{"compound": "AgBr4HgLi", "space_group": "I-4", "method": "PBEsol0", "Debye temperature ΘD from the average sound velocity [K]": 105.0}
{"compound": "CuGeP2", "space_group": "I-42d", "method": "PBEsol", "electronic DOS in a window of about ±0.2 eV centered on the Fermi energy [states/eV per atom]": 0.483, "Voigt–Reuss–Hill shear modulus [GPa]": 19.29, "Young's modulus (Voigt–Reuss–Hill average) [GPa]": 54.16, "elastic modulus C11 [GPa]": 103.7, "elastic modulus C12 [GPa]": 96.45, "elastic modulus C13 [GPa]": 79.49}
{"compound": "GeMgO8Zn5", "space_group": "Immm", "method": "MACE-MPA-0 (machine-learned potential)", "Voigt–Reuss–Hill shear modulus [GPa]": 56.28, "Young's modulus (Voigt–Reuss–Hill average) [GPa]": 149.4, "maximum zone-centre phonon frequency ω_max of the modelled cell [1/cm]": 551.2, "E_mix (ref. Mg6GeO8 and Zn6GeO8, both Fm-3m) [meV atom⁻¹]": -0.761, "Poisson's ratio (Voigt–Reuss–Hill average)": 0.328, "vL (polycrystal) [km/s]": 6.197}
{"compound": "O3Pb2", "space_group": "R-3", "method": "HSE06", "computed Eg (direct) [eV]": 2.425}